Computed values

| compound | case | functional | remark | log₁₀(r(TiN(100))/r(Si3N4)), T = 150 °C | log₁₀(r(TiN(100))/r(Si3N4)), T = 250 °C | log₁₀(r(TiN(100))/r(Si3N4)), T = 350 °C |
|---|---|---|---|---|---|---|
| bare TiN(100) versus amorphous Si3N4 with 4.3 NH2 and 4.3 NH per nm² | initial uptake of bis(ethylcyclopentadienyl)ruthenium after the inhibitor isopropanol (100 Pa; a layer with a one-molecule gap in each cell wherever it stays), precursor at 10 Pa | transition-state theory on rev-vdW-DF2//r2SCAN+rVV10 (no better than guessing on published processes) | this method missed its lab check on sticking probabilities; first steps on ideal surfaces, not a film's selectivity; one patch of a glass that a learned potential made; the slab has a lower form; this approach missed its lab check on selectivity; uptake on Si3N4 is rough; uptake on TiN(100) is rough | 1.2 | 1.1 | 1.0 |